DFT results

DD-PBE0 on HSE06 geometries predicts that S on O's site in monoclinic ZrO2 (P21/c) (charge +1, spin 1/2, on the O site with 3 Zr at a mean 2.09 Å, about C1 symmetry, nucleus: Zr with 6 O at 2.07 to 2.20 Å and 1 S at 2.47 Å, 2.47 Å from the atom with the most spin) (remark: this charge is never the stable one) has an e²qQ/h (⁹¹Zr) of 26.6 MHz and an atomic spin population (Voronoi partitioning) of -0.001 electrons.
r2SCAN on HSE06 geometries predicts that Ga on Hf's site next to a vacancy of O in HfZrO4 (Pc) (polar orthorhombic phase, Hf and Zr in alternate (001) planes, charge +2, spin 1/2, on the O site with 2 Hf and 1 Zr at a mean 2.11 Å, about C1 symmetry, nucleus: Zr with 7 O at 2.02 to 2.32 Å, 2.32 Å from the atom with the most spin) has an e²qQ/h (⁹¹Zr) of -36.6 MHz and an atomic spin population (Voronoi partitioning) of -0.011 electrons.